- trigonal Fe₇Mn₃ (P3m1), under +6.75% shear between [0001] and [11-20]: SOGGA density of states within about 0.2 eV of the Fermi level 1.269 states/eV per atom
- rhombohedral Fe₂RuB₃ (R32): RPA@r2SCAN formation energy -0.1 eV per atom
- CrNi6Sb (P4/mmm): r2SCAN-L (remark: doubtful: it includes the strain energy of another functional's geometry) formation energy 0.0 eV per atom
- CdSc2SnO6 (R3), on the lattice of MgSc2SnO6: hybrid DFT (HSE06) mean electron effective mass 0.42 electron masses
- Pb3SSe2 (C2/m), Immm order: hybrid DFT (HSE06) computed band gap 0.8 eV
- orthorhombic AlAsO₄ (Cmcm): DFT (r2SCAN) mean electron effective mass 0.41 electron masses
- trigonal Na₂IrF₆ (P-31m): PBEsol+SOC computed band gap 0.4 eV
- trigonal Ti₂SiMoC₄ (P3m1), -3% (0001) biaxial strain: MACE-MPA-0 (machine-learned potential) volume 12 Å³ per atom